potassium metavanadate (Pbcm)
functional: r2SCAN+U
bulk modulus: 32 GPa
measured: bulk modulus 84.7 GPa (single crystal, isothermal, linear P-V fit, single-crystal XRD)

ZrTiB₄ (P6/mmm), (112̄4)-oriented surface
functional: DFT-r2SCAN
electron work function: 4.02 eV